## SnH2 (I4/mmm, tetragonal)
DFT (LDA) results
DOS near E_F (about ±0.2 eV): 0.230 states/eV per atom
average electron speed at the Fermi level: 10.35 10⁵ m/s